Calculated properties

LaFeRuP2 (space group I-4m2) by r2SCAN => elastic constant (C11) 259 GPa, elastic constant (C12) 87.3 GPa, elastic constant (C13) 69.4 GPa, elastic constant (C33) 95.3 GPa, elastic constant (C44) 53.9 GPa, elastic constant (C66) 110 GPa
ordered Ba0.5Ca0.5CO3 (space group C2/c) by r2SCAN shifted to the HSE06 gap => refractive index at 589 nm (at 29° from c) 1.55, refractive index at 589 nm (along b) 1.70, refractive index at 589 nm (at 50° from a) 1.72 [experiment: Ba0.5Ca0.5CO3 (paralstonite, P321): refractive index = 1.672 (at 589 nm, in the basal plane)]
Ba2Mg9In3 (space group C2/c) by r2SCAN => states at the Fermi level per eV per atom of its element (Ba 5d) 0.72, states at the Fermi level per eV per atom of its element (In 5s) 0.017, states at the Fermi level per eV per atom of its element (In 5p) 0.37
TaNb2VSe8 (space group R3m) by r2SCAN+rVV10 => nearest neighbours (V–Se) 2.52 Å, nearest neighbours (Ta–Se) 2.59 Å, nearest neighbours (Nb–Se) 2.60 Å
ordered LaPdSb0.5As0.5 (space group P-6m2) by r2SCAN => sunlight absorbed by an opaque piece 53 %, daylight through a 10 nm film 30 %, width of hyperbolic range 0.00 eV, mean interband ε2 from 800 to 2500 nm 8.7
UNbB4 (space group P6/mmm) by r2SCAN => mean Bader charge (U) 1.18 e, mean Bader charge (Nb) 1.47 e, mean Bader charge (B) -0.66 e
Pd5Pt6Al (space group Immm) by r2SCAN => unscreened plasma energy of free electrons 4.69 eV, least unscreened plasma energy over polarisations 4.37 eV, plasmonic quality −ε1/ε2 at 633 nm 0.86, sunlight absorbed by an opaque piece 25 %, daylight through a 10 nm film 20 %, width of hyperbolic range 0.00 eV
Co2MnSi (space group P4/mmm) by r2SCAN => computed whole band gap of the insulating spin 1.15 eV
Eu2YbAsCl3 (space group P4/mmm) by r2SCAN+rVV10 => nearest neighbours (Eu–Cl) 2.88 Å, nearest neighbours (Yb–As) 2.88 Å
Mg3CoRh2Sn3 (space group P-62m) by r2SCAN => width of hyperbolic range 0.00 eV, mean interband ε2 from 800 to 2500 nm 41
Ca2PdSi3 (space group P6/mmm) by r2SCAN => mean Bader basin volume (Ca) 13.7 Å³, mean Bader basin volume (Pd) 26.2 Å³, mean Bader basin volume (Si) 23.3 Å³
CdThF6 (space group Fm-3m) by r2SCAN => formation energy -3.6 eV per atom